Compound, Symmetry, Case, Functional, Remark, Result
"amorphous Si2N2O with 1.7 NH2, 3.4 OH and 3.4 NH per nm²", -, "etch step (*NH)2(*O)SiF + HF(g) + H2O(g) → (*NH)(*O)SiF2 + *NH2 + H2O(g) (HF breaking the Si-N back bond, with H2O as the proton's relay), at the Si that starts bonded to F at 1.59, O at 1.64, N at 1.69 and N at 1.71 Å, whose 1.71 Å bond breaks, 1.18 nm² cell", transition-state theory on r²SCAN+rVV10, "this method missed its lab check on barriers; a higher saddle may lie on the way; a proton is already shared or passed in the adsorbed state; its edge-sharing tetrahedra may be unusually reactive; one patch of a glass that a learned potential made; one site of one small amorphous model; the surface is metastable, as it has a lower form", "log10 of the rate constant of crossing the barrier in s⁻¹ (from the adsorbed state, 25 °C) -8.6; log10 of the rate constant of crossing the barrier in s⁻¹ (from the adsorbed state, 250 °C) 0.1; log10 of the rate constant of crossing the barrier in s⁻¹ (from the adsorbed state, 600 °C) 4.6"
stepped Ir(211) with one Ir atom at a depth of 0.7 Å replaced by Pd, -, -, rev-vdW-DF2, this method missed its lab check on pure metals, "substitution energy (Pd taken from solid Pd, Ir returned to solid Ir) -0.04 eV; segregation energy (from the like site 4.6 Å deep, negative if this site is favored) -0.47 eV"
HfB2, P6/mmm, interstitial Mo, optB86b-vdW on r²SCAN geometries, not checked against measurements; may not be converged with the cell's size; it pushes an atom of B off its site, solution energy (against bulk Mo) 12.83 eV
AlF3 (aluminum trifluoride), -, "Al recoil, α-AlF3 structure, bonded to 6 F, 176-atom supercell at 0 K, recoil about 3° from [0001] and 52° from the nearest bond direction, passing 1.4 Å from the F atom 1.1 Å ahead, single trajectory at a 9.09 eV recoil", HSE06 on r²SCAN geometries, not checked against measurements, potential energy over the perfect crystal's (at the trajectory's highest frame) 7.72 eV
[Bi(CH3N5)(OH)2(H2O)3]⁺(aq), -, "distorted octahedral, singlet, ligand bound by 1 ring N, protonated at ring N; ligand, in any protonation state: 5-aminotetrazolate", ωB97M-V/SMD//B3LYP-D4 with no outer waters, -, Wiberg bond order from Bi to the ligand's ring N 0.35; lowest Wiberg bond order from Bi to hydroxide 0.61; highest Wiberg bond order from Bi to hydroxide 0.66; lowest Wiberg bond order from Bi to water 0.11; highest Wiberg bond order from Bi to water 0.18
bare Al(111) surface, -, "ordered monolayer of the phosphonic acid C11H23O3P (R-PO(OH)2 → RPO3H* + ½ H2, R = undec-10-enyl), packing density 3.63 molecules/nm², 1 per supercell", r²SCAN+rVV10 on rev-vdW-DF2 geometries, not checked against measurements; a thicker slab binds a little more weakly, "reaction energy per molecule (from the uncoated surface and the gas, negative if favourable) -3.34 eV"
nitrogen on the oxygen site near the interface of a-HfO2 on a-In3GaZn2O8, -, "site in the amorphous In3GaZn2O8 film, 6.4 Å off interface 1, bonds to 1 gallium, 2 indium and 1 zinc", HISS, one site in one model; includes a wider rearrangement of the stack; the same calculation in HSE06 missed its lab check, effective correlation energy U (charge +2) 1.47 eV; effective correlation energy U (charge +1) -1.13 eV; effective correlation energy U (charge 0) 0.48 eV
"amorphous mixed oxide of indium, gallium and zinc in the atomic proportions 1:1:2", -, "O atom (bonded to 2 In and 1 Zn at 1.93 to 2.07 Å), defect-free quenched configuration #7", HSE06 on r²SCAN geometries, such values missed their lab check; a learned potential made the glass, quadrupole coupling C_Q of ¹⁷O 3.88 MHz
a shorted capacitor of tetragonal (P4mm) PbZr0.5Ti0.5O3 (001) between SrO-ended SrVO3(001) electrodes, -, "17 cation planes thick, ending in (Zr,Ti)O2, ordered alloy, cubic perovskite SrVO3 strained to fit the film, abrupt single-domain model", HSE06 band edges on the r²SCAN+rVV10 line-up, "this method missed its lab check; sensitive to spin; carriers spilled into the film in r2SCAN+rVV10, so barriers and fields reflect a pinned band edge, not the interface", electron barrier (interface that the polarization points away from) 1.91 eV; electron barrier (interface that the polarization points toward) -0.07 eV; hole barrier (interface that the polarization points away from) 1.66 eV; hole barrier (interface that the polarization points toward) 3.64 eV
"amorphous mixed oxide of indium, gallium and zinc in the atomic proportions 3:1:1", -, "O atom (neighbours Zn at 1.91 Å (which has 4 O), Zn at 2.04 Å (5 O), In at 2.11 Å (5 O), In at 2.24 Å (6 O)), melt-quench model no. 8, without defects, 1 eV smearing, energy calibration from the experimental ZnO peak position", LAK with a full core hole on r²SCAN geometries, not checked against measurements; a learned potential made the glass, peak cross-section of the O K-edge absorption (1st of 2 peaks) 1.05 Mb; peak cross-section of the O K-edge absorption (2nd of 2 peaks) 0.61 Mb
"dehydrated a-SiO2 (strained, exposed Si sites, 1.4 free OH nm⁻²)", -, "Si atom (bonded to 3 O and C) of intact adsorbed (3-aminopropyl)triethoxysilane, adsorbed at a surface density of 0.69 × 10¹⁴ per cm²", r²SCAN ΔSCF on r²SCAN+rVV10 geometries, "not checked against measurements; one small patch, and a learned potential made the glass; the surface is metastable, as it has a lower form", core-level Si 2p3/2 binding-energy shift (relative to Si bonded to 3 O and C in gaseous APTES) 0.94 eV; initial-state part of the Si 2p3/2 shift (relative to Si bonded to 3 O and C in gaseous APTES) 1.56 eV; final-state (screening) part of the Si 2p3/2 shift (relative to Si bonded to 3 O and C in gaseous APTES) -0.62 eV
the reactant complex of the gas-phase reaction Ru(C2H5)Cp(CO)2 + Si(OH)3(Si(OH)3) → Ru(Si(OH)3)(C2H5)(CO)2 + Si(OH)3(cyclo[CHCHCHCHCH]), -, "singlet; second reactant: a molecular model of an oxygen vacancy, which is an Si-Si bond; surface modeled: silica", ωB97M-V//ωB97X-D3(BJ), not checked against measurements, enthalpy at 298 K relative to the separated reactants -33.5 kJ/mol